{"compound": "Hf3Te2", "space_group": "I4/mmm, No. 139", "method": "vdW-DF3-opt2", "volume [Å³ per atom]": 24}
{"compound": "Hf3Mn2Pd", "space_group": "P4/mmm", "method": "SevenNet-l3i5 (machine-learned potential)", "volume [Å³ per atom]": 17}
{"compound": "Sr3STeSe", "space_group": "P2/m, No. 10", "method": "r2SCAN", "volume [Å³ per atom]": 32}
{"compound": "TaPt", "space_group": "Pmma", "method": "r²SCAN+D3(BJ)", "volume [Å³ per atom]": 16}